DD-r²SCAN run on rutile GeO₂ (P4₂/mnm, tetragonal), germanium-site zinc, net spin 1 μB at charge -1 and 0 μB at charge -2 (remark: such values missed their lab check) finished: vertical emission energy if radiative (electron capture at charge -1) = 2.75 eV, vertical photoionization energy (electron release from charge -2) = 4.27 eV, vertical emission energy if radiative (hole capture at charge -2) = 0.73 eV, vertical photoionization energy (hole release from charge -1) = 2.24 eV
HSE06 run on tetragonal TiSrO₃ (I4/mcm, tetragonal), titanium-site mercury, net spin 1 μB at charge +1 and 0 μB at charge 0, in a metastable form at charge +1 (remark: one charge is never the lowest (negative U); depends on the cell's size; may include a distortion of the host itself; such energies were too low in their lab check) finished: vertical emission energy if radiative (electron capture at charge +1) = 1.21 eV, vertical photoionization energy (electron release from charge 0) = 3.26 eV, vertical emission energy if radiative (hole capture at charge 0) = 0.09 eV, vertical photoionization energy (hole release from charge +1) = 2.14 eV
DD-r²SCAN run on cubic diamond (C), cobalt substitutional, net spin 0 μB at charge +1 and 1 μB at charge 0 (remark: such values missed their lab check) finished: vertical emission energy if radiative (electron capture at charge +1) = 3.34 eV, vertical photoionization energy (electron release from charge 0) = 3.87 eV, vertical emission energy if radiative (hole capture at charge 0) = 1.72 eV, vertical photoionization energy (hole release from charge +1) = 2.25 eV
HISS run on w-AlN, aluminum-site platinum, net spin 3 μB at charge 0 and 2 μB at charge -1 (remark: such values missed their lab check) finished: vertical emission energy if radiative (electron capture at charge 0) = 2.74 eV, vertical photoionization energy (electron release from charge -1) = 4.04 eV, vertical emission energy if radiative (hole capture at charge -1) = 2.58 eV, vertical photoionization energy (hole release from charge 0) = 3.88 eV
HISS run on A-La₂O₃, oxygen-site carbon, net spin 2 μB at charge +2 and 1 μB at charge +1 (remark: one charge is never the lowest (negative U); such values missed their lab check) finished: vertical emission energy if radiative (electron capture at charge +2) = 1.18 eV, vertical photoionization energy (electron release from charge +1) = 3.36 eV
r2SCAN run on wurtzite GaN (P6₃mc, hexagonal), gallium-site iron complexed with fluorine at an interstitial site, net spin 3 μB at charge +1 and 4 μB at charge 0, in a metastable form at charge +1 (remark: the same atoms are lower as another defect; the pair isn't bound at some charges; one charge would lose its carrier to a band; such energies were too low in their lab check) finished: vertical emission energy if radiative (electron capture at charge +1) = 2.17 eV, vertical photoionization energy (hole release from charge +1) = 0.20 eV
DD-r²SCAN run on c-BN, interstitial boron, net spin 1 μB at charge +2 and 0 μB at charge +1 (remark: one charge is never the lowest (negative U); such values missed their lab check) finished: vertical emission energy if radiative (electron capture at charge +2) = 2.19 eV, vertical photoionization energy (electron release from charge +1) = 6.33 eV, vertical emission energy if radiative (hole capture at charge +1) = 0.35 eV, vertical photoionization energy (hole release from charge +2) = 4.49 eV
DD-r²SCAN run on beta-Ga₂O₃, oxygen-site fluorine complexed with the gallium vacancy, on the Ga site with 4 O neighbours at a mean 1.84 Å and the O site with 3 Ga neighbours at a mean 1.91 Å, net spin 3 μB at charge +1 and 2 μB at charge 0, in a metastable form at charge 0 (remark: the spin is unsure; such values missed their lab check) finished: vertical emission energy if radiative (electron capture at charge +1) = 2.18 eV, vertical photoionization energy (electron release from charge 0) = 5.01 eV
r2SCAN run on monoclinic ZrO₂ (P2₁/c, monoclinic), zirconium-site iridium, net spin 3 μB at charge +2 and 2 μB at charge +1 (remark: the spin is unsure; such energies were too low in their lab check) finished: vertical emission energy if radiative (electron capture at charge +2) = 2.77 eV
HSE06 run on diamond cubic Si, zinc substitutional complexed with oxygen at an interstitial site, net spin 0 μB at charge 0 and 1 μB at charge -1, in a metastable form at charge 0 (remark: such energies were too low in their lab check) finished: vertical emission energy if radiative (electron capture at charge 0) = 0.06 eV, vertical photoionization energy (electron release from charge -1) = 0.74 eV, vertical emission energy if radiative (hole capture at charge -1) = 0.40 eV, vertical photoionization energy (hole release from charge 0) = 1.08 eV
DD-r²SCAN run on 4H-SiC, carbon-site oxygen complexed with hydrogen at an interstitial site, on the quasi-cubic site of C, net spin 0 μB at charge +1 and 1 μB at charge 0, in a metastable form at charge +1 (remark: such values missed their lab check) finished: vertical emission energy if radiative (electron capture at charge +1) = 0.06 eV, vertical photoionization energy (electron release from charge 0) = 1.00 eV, vertical emission energy if radiative (hole capture at charge 0) = 2.51 eV, vertical photoionization energy (hole release from charge +1) = 3.44 eV
DD-r²SCAN run on ordered Hf₀.₅Zr₀.₅O₂ (Pc, monoclinic), oxygen-site fluorine complexed with hydrogen at an interstitial site, on the O site with 1 Hf + 2 Zr neighbours at a mean 2.11 Å, net spin 0 μB at charge +2 and 1 μB at charge +1 (remark: one charge is never the lowest (negative U); the pair isn't bound at some charges; the host also self-traps holes; such values missed their lab check) finished: vertical emission energy if radiative (hole capture at charge +1) = 4.45 eV
DD-r²SCAN run on 2H-MoS₂ (P6₃/mmc, hexagonal), molybdenum-site titanium, net spin 0 μB at charge 0 and 1 μB at charge -1 (remark: such values missed their lab check) finished: vertical emission energy if radiative (electron capture at charge 0) = 1.17 eV, vertical photoionization energy (electron release from charge -1) = 1.19 eV, vertical emission energy if radiative (hole capture at charge -1) = 0.18 eV, vertical photoionization energy (hole release from charge 0) = 0.19 eV
DD-r²SCAN run on corundum (Al₂O₃), aluminum-site carbon complexed with the oxygen vacancy, net spin 0 μB at charge +3 and 1 μB at charge +2, in a metastable form at charge +3 (remark: one charge is never the lowest (negative U); such values missed their lab check) finished: vertical emission energy if radiative (electron capture at charge +3) = 3.35 eV, vertical photoionization energy (electron release from charge +2) = 8.46 eV, vertical emission energy if radiative (hole capture at charge +2) = 1.69 eV, vertical photoionization energy (hole release from charge +3) = 6.80 eV
HISS run on InGaZnO4 (P2/m), Sn on Ga's site next to a vacancy of In, with its cations ordered, on the In site with 6 O neighbours at a mean 2.19 Å, net spin 1 μB at charge -1 and 0 μB at charge -2 (remark: the same atoms are lower as another defect; such values missed their lab check) finished: vertical emission energy if radiative (electron capture at charge -1) = 0.86 eV, vertical photoionization energy (electron release from charge -2) = 3.50 eV, vertical emission energy if radiative (hole capture at charge -2) = 0.54 eV, vertical photoionization energy (hole release from charge -1) = 3.18 eV
r2SCAN run on monoclinic HfO₂ (P2₁/c, monoclinic), oxygen vacancy complexed with hydrogen at an interstitial site, on the O site with 3 Hf neighbours at a mean 2.08 Å, net spin 0 μB at charge +1 and 1 μB at charge 0 (remark: one charge is never the lowest (negative U); the host also self-traps holes; such energies were too low in their lab check) finished: vertical emission energy if radiative (hole capture at charge 0) = 3.58 eV
DD-r²SCAN run on quartz (SiO₂) (P3₂21, trigonal), fluorine at an interstitial site, net spin 0 μB at charge +1 and 1 μB at charge 0, in a metastable form at charge +1 (remark: the same atoms are lower as another defect; such values missed their lab check) finished: vertical emission energy if radiative (electron capture at charge +1) = 2.47 eV, vertical photoionization energy (hole release from charge +1) = 8.11 eV
DD-r²SCAN run on beta-Si₃N₄ (P6₃/m, hexagonal), silicon vacancy complexed with hydrogen at an interstitial site, net spin 0 μB at charge -1 and 1 μB at charge -2, in a metastable form at charge -1 (remark: a lower electronic state was found; one charge is never the lowest (negative U); such values missed their lab check) finished: vertical emission energy if radiative (electron capture at charge -1) = 5.65 eV, vertical photoionization energy (electron release from charge -2) = 6.58 eV, vertical emission energy if radiative (hole capture at charge -2) = 0.37 eV, vertical photoionization energy (hole release from charge -1) = 1.30 eV
DD-r²SCAN run on bixbyite In2O3 (Ia-3), vacancy of In next to a vacancy of O, on the In site with 6 O neighbours at a mean 2.19 Å, net spin 1 μB at charge 0 and 0 μB at charge -1 (remark: one charge is never the lowest (negative U); the host also self-traps holes; such values missed their lab check) finished: vertical emission energy if radiative (hole capture at charge -1) = 0.84 eV, vertical photoionization energy (hole release from charge 0) = 3.24 eV
DD-r²SCAN run on rutile TiO₂ (P4₂/mnm, tetragonal), titanium-site chromium, net spin 2 μB at charge 0 and 3 μB at charge -1 (remark: depends on the cell's size; such values missed their lab check) finished: vertical emission energy if radiative (electron capture at charge 0) = 1.39 eV, vertical photoionization energy (electron release from charge -1) = 3.34 eV
DD-r²SCAN run on zinc-blende GaP (F-43m), vacancy of P, net spin 1 μB at charge 0 and 0 μB at charge -1 (remark: one charge is never the lowest (negative U); such values missed their lab check) finished: vertical emission energy if radiative (electron capture at charge 0) = 0.42 eV, vertical photoionization energy (electron release from charge -1) = 1.78 eV, vertical emission energy if radiative (hole capture at charge -1) = 0.57 eV, vertical photoionization energy (hole release from charge 0) = 1.93 eV
HSE06 run on wurtzite ZnO, interstitial oxygen, net spin 1 μB at charge +1 and 0 μB at charge 0 (remark: such energies were too low in their lab check) finished: vertical emission energy if radiative (electron capture at charge +1) = 0.58 eV, vertical photoionization energy (hole release from charge +1) = 1.96 eV
r2SCAN run on cubic Sc₂O₃, oxygen vacancy, net spin 0 μB at charge +2 and 1 μB at charge +1 (remark: such energies were too low in their lab check) finished: vertical emission energy if radiative (electron capture at charge +2) = 0.73 eV, vertical photoionization energy (electron release from charge +1) = 2.84 eV, vertical emission energy if radiative (hole capture at charge +1) = 1.60 eV, vertical photoionization energy (hole release from charge +2) = 3.70 eV
HISS run on hafnon (HfSiO₄), hafnium-site germanium, net spin 0 μB at charge 0 and 1 μB at charge -1 (remark: one charge is never the lowest (negative U); such values missed their lab check) finished: vertical emission energy if radiative (electron capture at charge 0) = 1.45 eV, vertical photoionization energy (electron release from charge -1) = 5.16 eV, vertical emission energy if radiative (hole capture at charge -1) = 3.05 eV, vertical photoionization energy (hole release from charge 0) = 6.76 eV